Simulation summary

tetragonal Rb6BiAs [P4/mmm], at 6 gigapascals; PBE; volume per atom 32.6 Å³/atom